{"formula": "rhombohedral CNVZr", "sg": "R3m", "xc": "TPSS", "density of states within about 0.2 eV of the Fermi level [states/eV per atom]": 0.453, "mean Fermi velocity [10⁵ m/s]": 3.979}
{"formula": "orthorhombic CuMgZn", "sg": "Imma", "case": "+3.6% axial strain along [100] at fixed cross-section", "xc": "GGA-PBE", "density of states within about 0.2 eV of the Fermi level [states/eV per atom]": 0.266, "uniaxial stress, positive in tension [GPa]": 4.720}
{"formula": "cubic perovskite BaMoO3", "sg": "Pm-3m", "expt.": "shear modulus 94 GPa (cubic perovskite)", "xc": "GGA-PBE", "density of states within about 0.2 eV of the Fermi level [states/eV per atom]": 0.403, "shear modulus (Hill average) [GPa]": 93.39, "Young's modulus (Hill average) [GPa]": 238.1, "elastic constant C11 [GPa]": 312.8, "elastic constant C12 [GPa]": 107.5, "elastic constant C44 [GPa]": 87.68}
{"formula": "NbS₂Se₂W", "case": "2D form, +0.8% in-plane biaxial strain", "xc": "GGA-PBE", "density of states within about 0.2 eV of the Fermi level [states/eV per atom]": 0.500, "energy relative to the unstrained cell [meV/atom]": 1.593, "mean in-plane stress, positive in tension [N/m]": 1.108}
{"formula": "1H-CaAlSi", "sg": "P-6m2", "case": "+0.5% biaxial strain in the (0001) plane", "xc": "r²SCAN", "density of states within about 0.2 eV of the Fermi level [states/eV per atom]": 0.321, "mean Fermi velocity [10⁵ m/s]": 6.863, "energy relative to the unstrained cell [meV/atom]": 0.594, "mean in-plane stress, positive in tension [GPa]": 1.018}
{"formula": "ZnIn", "sg": "Pmma", "case": "on the lattice of MgZn", "xc": "BLYP", "density of states within about 0.2 eV of the Fermi level [states/eV per atom]": 0.359}
{"formula": "trigonal Al₂Si₂Sr", "sg": "P3̄m1", "case": "at 1.5 gigapascals", "xc": "LAK", "density of states within about 0.2 eV of the Fermi level [states/eV per atom]": 0.044}
{"formula": "trigonal ordered Sn₀.₂₅Si₀.₂₅Ge₀.₅", "sg": "P3m1", "case": "at 1.5 gigapascals", "xc": "rSCAN", "density of states within about 0.2 eV of the Fermi level [states/eV per atom]": 0.051}
{"formula": "MnGa2SiO6", "sg": "P-6m2", "case": "at 3 GPa", "xc": "GGA-PBEsol", "density of states within about 0.2 eV of the Fermi level [states/eV per atom]": 0.187, "spin polarisation near the Fermi level [%]": -0.76, "largest spin moment on one atom [μB]": 3.756}
{"formula": "orthorhombic AgMo", "sg": "Cmmm", "case": "+0.8% equibiaxial strain in (001)", "xc": "GGA-PBEsol", "density of states within about 0.2 eV of the Fermi level [states/eV per atom]": 0.668, "mean Fermi velocity [10⁵ m/s]": 5.847, "energy relative to the unstrained cell [meV/atom]": 2.502, "mean in-plane stress, positive in tension [GPa]": 3.167}
{"formula": "cubic RuSiV", "sg": "F4̄3m", "xc": "GGA-PBE", "density of states within about 0.2 eV of the Fermi level [states/eV per atom]": 1.554, "mean Fermi velocity [10⁵ m/s]": 2.197, "shear modulus (Hill average) [GPa]": 35.17, "Young's modulus (Hill average) [GPa]": 99.13, "elastic constant C11 [GPa]": 216.7, "elastic constant C12 [GPa]": 165.0}
{"formula": "Al", "case": "at 12 gigapascals", "xc": "revTPSS", "density of states within about 0.2 eV of the Fermi level [states/eV per atom]": 0.351, "mean Fermi velocity [10⁵ m/s]": 14.64}